Simulation summary

Q: What does r²SCAN+rVV10 give for PdTeI (space group P4_2/mmc, no. 131)?
A: The shear modulus is 18 GPa and the Young's modulus is 45 GPa.

Q: What does r2SCAN give for ZnCu2Zr (space group Fm-3m, no. 225)?
A: The magnetic moment is 0.00 μB/atom.

Task: estimate the strained cells' stresses (r²SCAN) result for rock-salt potassium hydride.
Answer: longitudinal modulus, as AMSET was given it 29 GPa

Q: What does r2SCAN give for Cu3PSe2S2 (space group C2, no. 5) (temperature: 300)?
A: The lattice thermal conductivity in its best direction at 300 K by the Boltzmann equation in r2SCAN is 3.34 W/(m K), the mean lattice thermal conductivity with one isotope of each element at 300 K by the Boltzmann equation in r2SCAN is 3.03 W/(m K), the share of the heat-carrying phonons' scattering that is by four-phonon collisions at 300 K by the Boltzmann equation in r2SCAN is 12.1 %, the free path beyond which half of the heat is carried at 300 K by the Boltzmann equation in r2SCAN is 85.2 nm, the lattice thermal conductivity along a at 300 K by the Boltzmann equation in r2SCAN is 3.33 W/(m K) and the lattice thermal conductivity along b at 300 K by the Boltzmann equation in r2SCAN is 2.77 W/(m K).